{"formula": "4H-SiC", "sg": "P6₃mc, no. 186", "case": "silicon-site molybdenum (MoSi), 4H polytype, charge -1, spin 3/2, on the quasi-cubic site of Si, about Cs symmetry, nucleus: C with 3 Si at 1.85 Å and 1 Mo at 2.09 Å, 2.09 Å from the atom with the most spin", "xc": "r2SCAN on HSE06 geometries", "remark": "in a test radical the isotropic part was over 25% off the all-electron value", "isotropic ¹³C hyperfine coupling a [MHz]": -8.43, "axial ¹³C hyperfine coupling b (A∥ = a + 2b) [MHz]": 0.53}
{"formula": "cubic diamond (C)", "case": "complex formed by a substitutional aluminum atom and a substitutional oxygen atom (AlC–OC), charge -2, spin 1/2, about C1 symmetry, nucleus: C with 3 C at 1.47 to 1.54 Å and 1 Al at 2.21 Å, 2.92 Å from the atom with the most spin", "xc": "hybrid DFT (HSE06)", "isotropic ¹³C hyperfine coupling a [MHz]": 29.6, "axial ¹³C hyperfine coupling b (A∥ = a + 2b) [MHz]": 4.81, "net spin on the atom (in its Voronoi cell) [electrons]": 0.038, "net s spin on the atom (in its PAW sphere) [electrons]": 0.005, "net p spin on the atom (in its PAW sphere) [electrons]": 0.024}